According to r²SCAN, fcc Cu symmetric tilt Σ5 (210)/[001] GB with C solute (areal solute density 1/0.86 nm⁻²) (remark: not checked against measurements) has a free-surface segregation energy from an interstitial site in bulk Cu (negative if bound) (solute at its most stable site on either fracture surface) of -0.71 eV.